According to rev-vdW-DF2, adsorbed cyclo-C(CHCH3)CCHCHCH on the (10-15) surface of ruthenium has a minimum adsorbate–surface C–Ru distance of 2.01 angstrom and a largest C-C bond length inside the adsorbate of 1.51 angstrom.